DFT results

At the GFN1-xTB (tight binding) level, Sn2GeSi in Pmm2 (+0.5% uniaxial strain along [001]) shows an energy relative to the unstrained cell of 0.110 meV/atom and a uniaxial stress, positive in tension of 0.200 GPa. According to PBEsol, InSc3O6 in R3 (-1% biaxial strain in the (0001) plane) has an energy relative to the unstrained cell of 2.609 meV/atom and a mean in-plane stress, positive in tension of -3.563 GPa.